Lu6Ge4O17(10-2) surface [P2/c] / r2SCAN / surface energy 1.16 J/m²
monoclinic sulphur hexafluoride(201) surface / r²SCAN+rVV10 / surface energy 0.11 J/m²
tantalum chromium carbide Ta2Cr2C3 [C2/m], (201) surface plane / r2SCAN / surface energy 2.01 J/m²
Li3TmNi8 [R3m], (01-12) surface, no spin / r2SCAN / surface energy 1.72 J/m²
α-GeSe [Pnma], (100) surface / r²SCAN+rVV10 / surface energy 0.25 J/m²
promethium rhodium silicide Pm2RhSi3 [P6/mmm], (10-11) surface plane / r2SCAN / surface energy 1.50 J/m²
Hf2Ti2C3 [C2/m], (001) surface / r2SCAN / surface energy 2.27 J/m²
wurtzite-derived Mg2SbN3(001) surface / r2SCAN (remark: may be polar) / surface energy 1.68 J/m²
calcium oxide CaO3 [Aea2], (010) surface plane / r2SCAN / surface energy 0.67 J/m²
calcium gold silicide Ca2AuSi2 [Immm], (001) surface plane / r2SCAN / surface energy 1.01 J/m²
KLi2YI6 [R3], (10-14) surface / r²SCAN+rVV10 / surface energy 0.21 J/m²
copper technetium iodide Cu2TcI6 [P2_1/c], (011) surface plane / r2SCAN / surface energy 0.04 J/m²
davidlloydite (Zn3(AsO4)2·4H2O), (100) surface plane / r²SCAN+rVV10 / surface energy 0.58 J/m²
strontium iridium phosphide SrIr2P2 [P3_221], (10-12) surface plane / r2SCAN / surface energy 1.34 J/m²
C7H4OClF [P21/c], (210) surface / r²SCAN+rVV10 / surface energy 0.16 J/m²
wolframite-type InVO4 [P2/c], (11-1) surface / r2SCAN / surface energy 0.80 J/m²
Mn3RhAs4 [P2/m], (11-1) surface / r2SCAN / surface energy 0.86 J/m²
Co9S8 [Fm-3m], (331) surface / r2SCAN / surface energy 1.10 J/m²
cobalt aluminum germanide Co4AlGe3 [R3], (11-20) surface plane / r2SCAN / surface energy 1.59 J/m²
C15 Laves phase V2Ta(311) surface / r2SCAN / surface energy 2.85 J/m²
CuFe2GaTe4 [I-42m], (111) surface / r²SCAN+rVV10 / surface energy 0.52 J/m²
aluminium selenide(201) surface [Cc] / r2SCAN / surface energy 0.41 J/m²
ZrRhBi intermetallic [F-43m], (110) surface plane / r2SCAN / surface energy 1.47 J/m²
AgZnInTe3 [C2221], (021) surface / r²SCAN+rVV10 / surface energy 0.46 J/m²
petedunnite (ZnCaSi2O6), (11-1) surface plane / r2SCAN / surface energy 1.04 J/m²
Co6Si2B [P-62m], (10-10) surface / r2SCAN / surface energy 2.16 J/m²
digallium pentatelluride(101) surface [I4/m] / r²SCAN+rVV10 / surface energy 0.42 J/m²
NdFe4Al8 [I4/mmm], (101) surface / r2SCAN / surface energy 1.75 J/m²
Cs3SbS3(100) surface [P2_13] / r²SCAN+rVV10 / surface energy 0.25 J/m²
hafnium palladium arsenide HfPdAs [P-62m], (10-12) surface plane / r2SCAN / surface energy 1.09 J/m²
Cd3ZnSe4 [P-43m], (100) surface / r²SCAN+rVV10 / surface energy 0.61 J/m²
Co5GaS8 [F-43m], (311) surface / r2SCAN / surface energy 0.91 J/m²